Computed values

compound, case, theory, net spin on the atom (in its Voronoi cell) [electrons]
monoclinic hafnium dioxide, "W_Hf-C_O, charge -2, spin 1, on the O site with 4 Hf at a mean 2.20 Å, about C1 symmetry, nucleus: Hf with 6 O at 2.06 to 2.28 Å and 1 C at 2.17 Å, 3.24 Å from the atom with the most spin", DD-PBE0 on HSE06 geometries, 0.034